First-principles data

DFT (r2SCAN) predicts that a Ga dangling bond (backed by three N) with added NH2 near the interface of HfO2 on GaN(0001) (0.7 Å into the GaN from interface 1, the Ga face, (0001), of GaN against HfO2) (remark: one site in one model; the site was built around H, so may be tight; a lower structure may be missing; the passivant also bonds to other atoms; its depth differs with its charge; not checked against measurements) has a free-radical NH₂ binding energy (positive for binding), total charge 0 unchanged of 4.25 eV, a binding energy (bound if positive) w.r.t. the free NH₂ radical, p-type limit with EF at the VBM of GaN of 2.06 eV, an energy released on binding a free NH₂ radical, Fermi level at the middle of the GaN band gap of 3.25 eV and an Eb(NH₂) relative to the isolated NH₂ radical, Eb > 0 if bound, EF = EC of GaN of 4.25 eV.

DD-r²SCAN + one-dimensional multiphonon theory with HSE06 coupling predicts that a pair made of P at the C position and P at the Si position in 4H-CSi [P6₃mc] (on the hexagonal site of C and the quasi-cubic site of Si, net spin 1 μB at charge +1 and 0 μB at charge 0) (remark: one charge is never the lowest (negative U); from an extrapolated curve; near or past the s-wave limit, so it only shows fast capture; such values missed their lab check badly, and real capture can be far faster) has an electron capture cross section by direct multiphonon emission at 300 K for the defect in charge state +1 of 1e-13 cm².

DFT (r2SCAN) predicts that a Zn atom (bonded to 4 O; 3.66 Å from the defect) at an O vacancy holding one H (charge +1; as H on metal; the missing O was bonded to 3 In and 1 Zn; nearest metals Zn at 2.0 Å, In at 2.3 Å, In at 2.4 Å, In at 2.8 Å and In at 2.8 Å) in amorphous In-Ga-Zn oxide (In:Ga:Zn = 5:1:6) (remark: such values missed their lab check; a learned potential made the glass; the sign means little, as η is near 1) has a ⁶⁷Zn quadrupolar coupling constant C_Q of -17.3 MHz and a ηQ of 0.98.

r²SCAN on HSE06 geometries predicts that Cd on Si's site in alpha-quartz SiO2 [P3221] (charge -1, spin 1/2, about C1 symmetry, nucleus: O with 1 Si at 1.66 Å and 1 Cd at 2.40 Å, with the most spin) (remark: in a test radical the isotropic part was over 25% off the all-electron value) has a ¹⁷O A_iso of -86.9 MHz and an A_dip(¹⁷O) (A∥ = A_iso + 2A_dip) of -118 MHz.

HSE06 on r²SCAN+rVV10 geometries predicts that Pca2₁ Hf₀.₂₅Zr₀.₇₅O₂ with 3.12% Ba on cation sites, compensated by vacancies on 1.56% of O sites (stress-free, one quasi-random Zr24Hf7BaO63 cell, uniform polarization reversal with the polar and spacer layers swapping roles) has a calculated E_gap (at the transition state) of 5.37 eV.

optB88-vdW//rev-vdW-DF2 predicts that the surface reaction CH₃NH_ads → CH₃_ads + NH_ads at the Al/Ru-terminated (110) surface of RuAl (remark: not checked against measurements) has a surface reaction energy ΔE, each adsorbate in its own cell of -0.51 eV.

PBEsol on HSE06 geometries gives a pair made of Ca at the Al position and an interstitial Cu atom in alpha-Al₂O₃ [R-3c] (charge +1, spin 1/2, about C1 symmetry, nucleus: O with 4 Al at 1.89 to 2.09 Å and 1 Cu at 2.03 Å, 2.03 Å from the atom with the most spin) a ¹⁷O A_iso of -9.74 MHz, an A_dip(¹⁷O) (A∥ = A_iso + 2A_dip) of -7.66 MHz, a ¹⁷O NQCC of 2.27 MHz and a ∫(ρ↑ − ρ↓) dV over the atom's Voronoi cell of 0.039 electrons.

ωB97X-D3(BJ) gives gaseous SiHI2NH2 a μ of 2.13 D.

r²SCAN with semicore states gives a Ga atom (bonded to 4 O at 1.80 to 1.89 Å) in amorphous oxide with a metal composition of In:Ga:Zn = 1:4:1 (defect-free, quenched sample 6) (remark: such values missed their lab check; a learned potential made the glass; the sign means little, as η is near 1) a ⁷¹Ga quadrupolar coupling constant C_Q of -12.3 MHz.

rev-vdW-DF2 predicts that the band of the symmetric Ru-C stretch of C bonded to two C and three Ru (mixed with the Ru-C stretch of CH bonded to two C and Ru; one mode per cell) at the reacting site after the step C5H5* → C5H4* + H* (earlier: Cp is adsorbed alone) on bare Ru(0001) (1.0 nm² cell) (remark: the product may have lower forms) has an average length of the bonds undergoing the stretching vibration of 2.255 angstrom.

harmonic transition-state theory on r²SCAN+rVV10//rev-vdW-DF2 gives the reaction Rh(CH2CHCHCH2)(Cp)* → Rh(CH2CHCHCH2)* + (Cp)* on Rh(100) (remark: the same calculation in rev-vdW-DF2 missed its lab check on barriers; an adsorbate's ring lies on the surface, and has nearly left its metal; it probably has a faster way to split) a decadic logarithm of the forward rate coefficient in s⁻¹ at 200 °C of 4.5, a decadic logarithm of the forward rate coefficient in s⁻¹ at 300 °C of 6.0 and a decadic logarithm of the forward rate coefficient in s⁻¹ at 400 °C of 7.0.

hybrid DFT (HSE06) predicts that H at the Sb position in AlGaSb₂ [P-4m2] (an ordered alloy) (remark: a further charge may be stable) has a lowest stable defect charge state of -2 e.

DFT (r2SCAN) gives an O atom (bonded to 3 In and 1 Zn; 2.68 Å from the defect) at interstitial H (charge +1; as a hydroxyl; nearest metals In at 2.6 Å, In at 2.7 Å, In at 3.0 Å, In at 3.1 Å and In at 3.1 Å) in amorphous InZnO_x (In/Zn = 2/1) (remark: such values missed their lab check; a learned potential made the glass; includes a lasting rearrangement of the glass) a ¹⁷O quadrupole coupling C_Q (eQV_zz/h) of 2.15 MHz and a ηQ of 0.50.

DFT (r2SCAN) gives 3C-SiC (F-43m) with Zn on 6.25% of the C sites (3.0×10²¹ cm⁻³) (periodic array of neutral dopants, at the undoped r2SCAN lattice, no spin-orbit coupling) (remark: not checked against measurements; the valence band edge is ill-defined) a change in energy with doping of the lowest level split from the top of the valence band, for majority spin of -0.533 eV, a share of the majority-spin VBM spectral weight carried by the lowest split level of 64 %, a ΔE on doping, 2nd-lowest split VBM level (majority spin) of 1.621 eV and a majority-spin spectral weight of the second-lowest level of the split valence band edge of 29 %.

RPBE predicts that W-site Ru at the commensurate tetragonal WSi₂(110)/TiN(111) heterointerface, Ti-terminated on the TiN side (one solute atom per 0.71 nm², matched at 4:9 surface cells, rotated by 0.2°, TiN strained by 1.2% and 0.4%) (remark: the same calculation in r2SCAN missed its lab check; an idealized interface, with no sites tried inside the TiN; the conductor would break within itself first) has a solute-induced change in the work of separation per solute atom in the Rice-Wang model, solute on the WSi₂ side after fracture (negative = embrittling) of -0.87 eV.

r²SCAN+rVV10 predicts that Zr(NMe2)4 adsorbed on bare bixbyite In2O3(111) (coverage 0.56 per nm², intact) has a net atoms-in-molecules (Bader) charge on the adsorbate of 0.20 e and a VL shift upon adsorption of -0.72 eV.